Computed values

| crystal | space group | theory | remark | net spin moment [μB/atom] |
|---|---|---|---|---|
| PRhSe | Pca2_1 | r2SCAN+rVV10 | - | 0.00 |
| As3CsF10 | P2_1/m | r2SCAN meta-GGA | - | 0.00 |
| chalcopyrite BCuSe2 | - | HSEsol | - | 0.00 |
| W9P | P4/nmm | DFT (PBE) | - | 0.00 |
| K3O4Sb | I-42m | r2SCAN meta-GGA | - | 0.00 |
| BaCl3O3Re | P31c | r2SCAN+rVV10 | - | 0.00 |
| BaLaO4Sc | I4mm | DFT (PBE) | - | 0.00 |
| B2Co4MnP | I4/mcm | r2SCAN meta-GGA | the magnetic order is undecided | 0.83 |
| EuSi4Sr | I-4m2 | r2SCAN meta-GGA | - | 0.00 |
| Na2O3Sn | C2/m | DFT (PBE) | - | 0.00 |
| TaTcTi | I4mm | r2SCAN meta-GGA | - | 0.00 |
| BeRu2 | Fddd | DFT-LDA | - | 0.00 |
| BeC2N2O2 | P-4m2 | r2SCAN+rVV10 | - | 0.00 |
| Cl6KTa | C2/m | r2SCAN+rVV10 | - | 0.00 |
| YHf2SbO8 | P1 | DFT (PBEsol) | - | 0.00 |
| BaAl2S4 | Fddd | r2SCAN meta-GGA | - | 0.00 |
| B4H4S6 | P-1 | r2SCAN+D4 | - | 0.00 |
| Li3N | P-3c1 | r2SCAN meta-GGA | - | 0.00 |
| AuGd2Ni | Fm-3m | DFT (PBE) | - | 0.00 |
| BiPoSe2Y | R3m | optB86b-vdW | - | 0.00 |
| Hg5Sm3 | Cmcm | r2SCAN meta-GGA | 4f moments left out | 0.00 |
| CoCs2La2S5 | R3m | r2SCAN+rVV10 | - | 0.00 |
| La2Ni3Zn14 | R-3m | r2SCAN meta-GGA | - | 0.00 |
| KMo2F7 | I4/mmm | r2SCAN+U | - | 0.00 |
| CrF4 | P4_2/mnm | DFT (PBE) | - | 0.00 |
| CsBF4 | I41/amd | DFT (PBE) | - | 0.00 |
| Fe3Cr8S16 | P-4m2 | r2SCAN meta-GGA | - | 0.67 |
| Ca2LaN2 | P63/mmc | r2SCAN+rVV10 | - | 0.00 |
| NaLaMnH7 | P-421m | DFT (PBEsol) | - | 0.00 |
| AlTaTi | P6_3/mmc | r2SCAN meta-GGA | - | 0.00 |
| Nb2Ir2BeGa2 | P-4m2 | DFT (PBE) | - | 0.00 |
| Ba2H6Mg | P-3m1 | HSE06 hybrid DFT | - | 0.00 |